First-principles data

Pbcn W2C(010) on Pnnm RuAs2(010) was studied in r2SCAN+rVV10 with HSE06 band edges (remark: this method failed a lab check: a barrier's change between two metals on one substrate), where its barrier height Φ_Bn equals 0.0193 eV and its barrier height Φ_Bp equals 0.979 eV.
Within r2SCAN+rVV10 with HSE06 band edges, a ZrGe(001) contact on BeO(10-10) (remark: this method failed a lab check: a barrier's change between two metals on one substrate) is found to have a barrier height Φ_Bn of 4.35 eV and a barrier height Φ_Bp of 5.24 eV.
a LaPd3(111) contact on MoSe2(0001) was studied in r2SCAN+rVV10 with HSE06 band edges (remark: this method failed a lab check: a barrier's change between two metals on one substrate), where its barrier height Φ_Bn equals 0.446 eV and its barrier height Φ_Bp equals 0.956 eV.
Ga2AsP(110) contacted by Mo was studied in r2SCAN with HSE06 band edges (remark: this method failed a lab check: a barrier's change between two contacts on one III–V crystal; this method failed a lab check: a barrier's change between two nitrides or other such compounds on Si or Ge), where its barrier height Φ_Bn equals 0.877 eV and its barrier height Φ_Bp equals 0.931 eV.
Within r2SCAN+rVV10 with HSE06 band edges, a Cr(100) contact on PbClF(001) (remark: this method failed a lab check: a barrier's change between two metals on one substrate) is found to have a barrier height Φ_Bn of -0.146 eV and a barrier height Φ_Bp of 4.43 eV.
Within r2SCAN with HSE06 band edges, ZrSi2 on InAlP2(001) (remark: this method failed a lab check: a barrier's change between two contacts on one III–V crystal; this method failed a lab check: a barrier's change between two nitrides or other such compounds on Si or Ge) is found to have a barrier height Φ_Bn of 1.17 eV and a barrier height Φ_Bp of 1.07 eV.
Within r2SCAN+rVV10 with HSE06 band edges, an Y2C(0001) contact on PbF2(111) (remark: this method failed a lab check: a barrier's change between two metals on one substrate) is found to have a barrier height Φ_Bn of 1.27 eV and a barrier height Φ_Bp of 4.16 eV.
Within r2SCAN+rVV10 with HSE06 band edges, a monoclinic MoO2(10-1) contact on Li2O(111), fit 2 (remark: this method failed a lab check: a barrier's change between two metals on one substrate) is found to have a barrier height Φ_Bn of 5.76 eV and a barrier height Φ_Bp of 0.909 eV.
a V3B2(100) contact on CuBSe2(110) was studied in r2SCAN+rVV10 with HSE06 band edges (remark: this method failed a lab check: a barrier's change between two metals on one substrate), where its barrier height Φ_Bn equals 1.80 eV and its barrier height Φ_Bp equals 0.541 eV.
Within r2SCAN+rVV10 with HSE06 band edges, Pnma PtSi(100) on Pm-3m BaZrO3(100), fit 2 (remark: this method failed a lab check: a barrier's change between two metals on one substrate) is found to have a barrier height Φ_Bn of 0.794 eV and a barrier height Φ_Bp of 3.89 eV.
Within r2SCAN+rVV10 with HSE06 band edges, C2/m Nb6C5(11-1) on Pm-3m LaAlO3(110) (remark: this method failed a lab check: a barrier's change between two metals on one substrate) is found to have a barrier height Φ_Bn of 0.619 eV and a barrier height Φ_Bp of 4.25 eV.
Within r2SCAN+rVV10 with HSE06 band edges, a TaNi2(001) contact on AgGaS2(110) (remark: this method failed a lab check: a barrier's change between two metals on one substrate) is found to have a barrier height Φ_Bn of 0.350 eV and a barrier height Φ_Bp of 1.92 eV.
Sc(0001) on Sc2O3(110) (bixbyite structure) was studied in r2SCAN+rVV10 with HSE06 band edges, where its barrier height Φ_Bn equals 1.01 eV.
Within r2SCAN+rVV10 with HSE06 band edges, an Au(001)/BaO-ended BaZrO3(001) stack is found to have a barrier height Φ_Bn of 2.34 eV.
Within r2SCAN+rVV10 with HSE06 band edges, a Mo(110)/polar orthorhombic hafnia-type ZrO2(210) stack is found to have a barrier height Φ_Bn of 1.80 eV.
Within r2SCAN+rVV10 with HSE06 band edges, an Au(111) contact on K2S(111) (remark: this method failed a lab check: a barrier's change between two metals on one substrate) is found to have a barrier height Φ_Bn of 2.72 eV and a barrier height Φ_Bp of 0.639 eV.
Within r2SCAN+rVV10 with HSE06 band edges, Fm-3m Au(100) on P4/nmm LaSF(001) (remark: this method failed a lab check: a barrier's change between two metals on one substrate) is found to have a barrier height Φ_Bn of 0.0131 eV and a barrier height Φ_Bp of 2.34 eV.
Within r2SCAN with hybrid band edges, amorphous Al0.7Sn0.3O1N0.43 on GaN (remark: a learned potential made the glass; this method failed a lab check: barrier for electrons) is found to have a conduction-band offset ΔE_c (insulator relative to the semiconductor) of 0.173 eV.
Fm-3m AcH2(111) on R-3m RbTbSe2(0001) was studied in r2SCAN+rVV10 with HSE06 band edges (remark: this method failed a lab check: a barrier's change between two metals on one substrate; 4f levels left out), where its barrier height Φ_Bn equals 1.48 eV and its barrier height Φ_Bp equals 1.06 eV.
Within r2SCAN+rVV10 with HSE06 band edges, Pm-3m ZrRh3(110) on Fm-3m Rb2O(110), fit 2 (remark: this method failed a lab check: a barrier's change between two metals on one substrate) is found to have a barrier height Φ_Bn of 0.552 eV and a barrier height Φ_Bp of 2.19 eV.
a RuAl(110)/corundum-type Al2O3(01−12) stack was studied in r2SCAN+rVV10 with HSE06 band edges, where its barrier height Φ_Bn equals 4.08 eV.